Simulation summary

When an O atom (bonded to 2 In and 1 Zn at 1.94 to 2.11 Å) in a-InGaZnO₄ (cooling rate 3 K/ps) (melt-quench model no. 6, without defects) is calculated with r²SCAN (remark: such values missed their lab check; a learned potential made the glass), the ¹⁷O QCC (C_Q) is 5.46 MHz and the quadrupolar asymmetry is 0.58.

When an O atom (bonded to 2 Ga and 1 Zn; 3.40 Å from the defect) at an O vacancy (charge 0; the missing O was bonded to 1 In and 2 Zn; nearest metals Zn at 1.8 Å, In at 1.8 Å, Zn at 1.8 Å, In at 3.4 Å and In at 3.4 Å) in amorphous In-Ga-Zn oxide (In:Ga:Zn = 1:3:2) is calculated with HSE06 on r2SCAN geometries (remark: such values missed their lab check; a learned potential made the glass), the ¹⁷O QCC (C_Q) is 5.09 MHz.

When an O atom (bonded to 2 Ga and 1 Zn; to 2 Ga and 2 Zn without the defect; 2.93 Å from the defect) at interstitial H (charge -1; as H on metal; nearest metals Zn at 1.6 Å, Zn at 1.7 Å, Ga at 2.7 Å, Zn at 3.0 Å and Ga at 3.5 Å) in a-GaZnO (Ga:Zn = 1:2) is calculated with LAK on r2SCAN geometries (remark: such values missed their lab check; a learned potential made the glass; usually not the lowest form at this charge; includes a lasting rearrangement of the glass), the ¹⁷O QCC (C_Q) is 3.53 MHz.

We ran r²SCAN on an O atom (bonded to 2 Ga and 1 Zn at 1.82 to 1.95 Å) (the lower in coupling of 2 such) in a-GaZnO (Ga:Zn = 5:1) (melt-quench model no. 8, without defects) (remark: such values missed their lab check; a learned potential made the glass) and found that its ¹⁷O QCC (C_Q) is 5.25 MHz and its quadrupolar asymmetry is 0.68.

We ran HSE06 on r2SCAN geometries on an O atom (bonded to 2 In, 1 Ga and 1 Zn at 1.96 to 2.34 Å) in amorphous In-Ga-Zn-O (In:Ga:Zn = 3:2:1) (melt-quench model no. 6, without defects) (remark: such values missed their lab check; a learned potential made the glass; the sign means little, as η is near 1) and found that its ¹⁷O QCC (C_Q) is -2.60 MHz.

We ran HSE06 on r2SCAN geometries on an O atom (bonded to 1 In, 1 Ga and 2 Zn; 3.71 Å from the defect) at interstitial H (charge -1; as H on metal; nearest metals In at 1.9 Å, In at 2.5 Å, In at 2.5 Å, Zn at 2.5 Å and Ga at 2.7 Å) in amorphous In-Ga-Zn-O (In:Ga:Zn = 2:1:3) (remark: such values missed their lab check; a learned potential made the glass; usually not the lowest form at this charge) and found that its ¹⁷O QCC (C_Q) is 1.77 MHz.

When an O atom (bonded to 3 Ga; 2.69 Å from the defect) (the higher in coupling of 2 such) at an O vacancy (charge +2; the missing O was bonded to 3 Ga; nearest metals Ga at 1.9 Å, Ga at 2.4 Å, Ga at 2.7 Å, Ga at 3.0 Å and Ga at 3.2 Å) in amorphous Ga2O3 is calculated with LAK on r2SCAN geometries (remark: such values missed their lab check; a learned potential made the glass), the ¹⁷O QCC (C_Q) is 5.87 MHz.

When an O atom (bonded to 1 In and 3 Ga; 2.95 Å from the defect) at an O vacancy (charge 0; the missing O was bonded to 2 In and 2 Ga; nearest metals Ga at 1.6 Å, In at 2.1 Å, Ga at 2.2 Å, In at 2.4 Å and Ga at 3.4 Å) in a-InGaO (In:Ga = 2:1) is calculated with HSE06 on r2SCAN geometries (remark: such values missed their lab check; a learned potential made the glass; the structure isn't a minimum in HSE06), the ¹⁷O QCC (C_Q) is 4.61 MHz.

When an O atom (bonded to 4 Zn; 3.55 Å from the defect) at an O vacancy (charge +2; the missing O was bonded to 1 In and 3 Zn; nearest metals Zn at 2.3 Å, Zn at 2.3 Å, Zn at 2.5 Å, In at 2.5 Å and Zn at 3.1 Å) in a-InZnO (In:Zn = 1:3) is calculated with r²SCAN (remark: such values missed their lab check; a learned potential made the glass; includes a lasting rearrangement of the glass; the sign means little, as η is near 1), the ¹⁷O QCC (C_Q) is 2.14 MHz and the quadrupolar asymmetry is 0.99.

We ran r²SCAN on an O atom (bonded to 3 Ga; 3.38 Å from the defect) at interstitial H (charge +1; as a hydroxyl; nearest metals Ga at 2.3 Å, Ga at 2.6 Å, In at 2.7 Å, Zn at 3.0 Å and Ga at 3.2 Å) in amorphous In-Ga-Zn-O (In:Ga:Zn = 1:4:1) (remark: such values missed their lab check; a learned potential made the glass) and found that its ¹⁷O QCC (C_Q) is 6.00 MHz and its quadrupolar asymmetry is 0.41.

When an O atom (bonded to 3 Ga; to 1 In and 3 Ga without the defect; 3.93 Å from the defect) at an O vacancy (charge +2; the missing O was bonded to 1 In and 2 Ga; nearest metals Ga at 2.5 Å, In at 2.7 Å, In at 3.4 Å, Ga at 3.6 Å and Ga at 3.7 Å) in a-InGaO (In:Ga = 1:5) is calculated with HSE06 on r2SCAN geometries (remark: such values missed their lab check; a learned potential made the glass; includes a lasting rearrangement of the glass), the ¹⁷O QCC (C_Q) is 5.54 MHz.

We ran HSE06 on r2SCAN geometries on an O atom (bonded to 4 In; to 3 In without the defect; 2.97 Å from the defect) at an O vacancy holding one H (charge -1; as H on metal; the missing O was bonded to 2 In and 2 Zn; nearest metals In at 1.7 Å, In at 2.0 Å, Zn at 2.3 Å, Zn at 2.9 Å and Ga at 3.6 Å) in amorphous In-Ga-Zn-O (In:Ga:Zn = 5:1:3) (remark: such values missed their lab check; a learned potential made the glass; it may ionize in a larger cell; metals trap two of the electrons, and in HSE06 such forms are almost never as stable as charge +1) and found that its ¹⁷O QCC (C_Q) is 1.88 MHz.